{"formula": "Pb2Mn(HF2)F8", "sg": "P-1, No. 2", "xc": "DFT-HSE06", "calculated band gap [eV]": 0.32}